Simulation summary

[ωB97M-V//ωB97X-D3(BJ)] gas-phase dissociative ionization e⁻ + CrO2H(NMe2) → Cr(O)H(NMe2) + O⁺ + 2 e⁻ (remark: not checked against measurements; unsure, as CCSD(T) disagrees; the double hybrid and the other functionals disagree): thermochemical threshold energy at 0 K = 18.62 eV
[CCSD(T)//ωB97X-D3(BJ)] gas-phase electron-impact dissociative ionization TaCl4(OH) + e⁻ → Cl⁺ + TaCl3(OH) + 2e⁻ (remark: not checked against measurements): thermochemical threshold energy at 0 K = 16.72 eV
[r2SCAN-D4//ωB97X-D3(BJ)] gas-phase dissociative ionization e⁻ + Mo(NtBu)(NMe2) → Mo(NtBu) + NMe2⁺ (rearranged) + 2 e⁻ (remark: not checked against measurements; a ground state's spin is unsure): thermochemical threshold energy at 0 K = 9.80 eV
[PBE0-D3(BJ)//ωB97X-D3(BJ)] gas-phase dissociative ionization e⁻ + PtMe3(NH2) → PtMe3⁺ + NH2 + 2 e⁻ (remark: not checked against measurements): thermochemical threshold energy at 0 K = 9.00 eV
[ωB97M-V//ωB97X-D3(BJ)] gas-phase dissociative ionization e⁻ + ScH(iPr)2 → ScH(iPr) + iPr⁺ + 2 e⁻ (remark: not checked against measurements; unsure, as CCSD(T) disagrees): thermochemical threshold energy at 0 K = 9.90 eV
[B2GP-PLYP-D3(BJ)//ωB97X-D3(BJ)] gas-phase dissociative electron attachment e⁻ + VCpF → VCp⁻ + F (remark: not checked against measurements; a ground state's spin is unsure): thermochemical threshold energy at 0 K = 6.27 eV
[r2SCAN-D4//ωB97X-D3(BJ)] gas-phase dissociative electron attachment e⁻ + SbH(iPr)2 → SbH(iPr)⁻ + iPr (remark: not checked against measurements): thermochemical threshold energy at 0 K = 0.79 eV
[PBE0-D3(BJ)//ωB97X-D3(BJ)] gas-phase ion-pair formation e⁻ + Mo(CO)5(NMe3) → Mo(CO)5⁻ + NMe3⁺ + e⁻ (remark: not checked against measurements): thermochemical threshold energy at 0 K = 6.86 eV
[ωB97M-V//ωB97X-D3(BJ)] gas-phase dissociative ionization e⁻ + NbO(OH)(OiPr)2 → NbO(OiPr)2 + OH⁺ + 2 e⁻ (remark: not checked against measurements): thermochemical threshold energy at 0 K = 18.06 eV
[B2GP-PLYP-D3(BJ)//ωB97X-D3(BJ)] the gas-phase dissociative electron attachment e⁻ + SbCl3(OMe2) → SbCl2(OMe2) + Cl⁻ (remark: not checked against measurements): thermochemical threshold energy at 0 K = -0.13 eV
[B2GP-PLYP-D3(BJ)//ωB97X-D3(BJ)] gas-phase dissociative ionization e⁻ + Sb(tBu)Cl2 → Sb(tBu)Cl + Cl⁺ + 2 e⁻ (remark: not checked against measurements): thermochemical threshold energy at 0 K = 16.35 eV
[CCSD(T)//ωB97X-D3(BJ)] gas-phase ion-pair formation e⁻ + FeCpCl → FeCl⁺ + Cp⁻ + e⁻ (remark: not checked against measurements): thermochemical threshold energy at 0 K = 10.22 eV